DFT results

compound, space group, case, theory, remark, highest zone-center phonon [cm⁻¹]
Ge2STe3, Cm, -, r²SCAN+D3(BJ), without LO-TO splitting, 383
ordered Ga2BiAs0.5Sb0.5, "P3m1, No. 156", -, r²SCAN, without LO-TO splitting, 240
cobalt iodide CoI3, "R-3, No. 148", P = 6 GPa, LDA, without LO-TO splitting, 264
LaRhPoO6, "P312, No. 149", -, HSE06, without LO-TO splitting, 662